Computed values

compound  space group  case  method  remark  result
Hf2ZrNi3Ga3  Amm2  -  r2SCAN  -  mean interatomic distance between zirconium and its 11 nearest neighbouring atoms 2.829 angstrom
Ni2HfGe2  I4/mmm  (100) face, 3.8 Å thick film  PBEsol  -  mean density of states in a window of roughly ±0.2 eV centred on EF 0.735 states/eV per atom
Y2Cu2O5  C2/m  (100) face, 11.5 Å thick film  HSE06  -  computed E_gap 0.0 eV
Nb6VPd  I4/mmm  (100) face, 6.9 Å thick film  r2SCAN+SOC  -  work function φ 4.4 eV
Ga4NP2As  Cm  (010) face, 9.3 Å thick film  HSE12  -  valence band maximum below the vacuum level 5.9 eV
RbK3Cu2As2  Pm  neutral Rb vacancy, 32-atom cell, from the pure elements  LDA  doubtful: it includes the strain energy of another functional's geometry  E_f 1.6 eV
Co2PdNi  P-6m2  -  SevenNet-0 (machine-learned potential)  -  frequency of the lowest Γ-point optical mode (negative values denote imaginary frequencies) 52.87 1/cm
Hf2Pt3  I4/mmm  (001) face, 14.6 Å thick film  PBEsol  doubtful  mean density of states in a window of roughly ±0.2 eV centred on EF 0.823 states/eV per atom
EuAg4In8  C2/m  Au substituting for Ag, 1 in 8  HSE06  -  mean density of states in a window of roughly ±0.4 eV centred on EF 0.304 states/eV per atom; spin polarization around the Fermi energy 0.48 %; net spin magnetisation per cell 14.12 μB; maximum atom-resolved spin moment 7.029 μB
CaMgRu2O6  P312  -  r2SCAN  not the ground state; doubtful  Γ-point frequency of the computational cell's topmost phonon branch 684.6 1/cm; formation energy referenced to the P6322 phases of CaRuO3 and MgRuO3 -1.121 meV atom⁻¹
Ag2Ga3Al6  R-3m  Ga_Ag (q = 0), 44-atom supercell, elemental reference states  r2SCAN  -  E_f 0.3 eV
Ta3W2Mo  Cmmm  Ta_W (q = 0) (site 2 of 3), 36-atom supercell, elemental reference states  HSE06  doubtful: it includes the strain energy of another functional's geometry  E_f 0.3 eV